First-principles data

Compound & Case & Theory & Remark & ⁶⁹Ga isotropic hyperfine coupling [MHz] & Ga-69 dipolar hyperfine constant A$_{dip}$ (A∥ = A$_{iso}$ + 2A_dip) [MHz] \\
\hline
zinc-blende gallium arsenide & N$_{As}$-O$_{As}$ complex, charge 0, spin 1/2, about Cs symmetry, nucleus: Ga with 4 As at 2.45 to 2.46 Å, 4.06 Å from the atom with the most spin, mean of 2 alike & DD-PBE0 on HSE06 geometries & this charge is never the stable one; the isotropic part lacks core polarization & 82.9 & 5.03 \\